DFT results

Q: What does r²SCAN give for MoO9W2 (space group Cmmm) (under biaxial strain of -0.75% in the (001) plane) (remark: doubtful)?
A: The mean electron effective mass is 0.26 electron masses.

Task: estimate the r²SCAN result for PbZnO2 (space group P4/nmm) (+3% biaxial strain in the (001) plane, other dimensions held).
Answer: mean electron effective mass 0.29 electron masses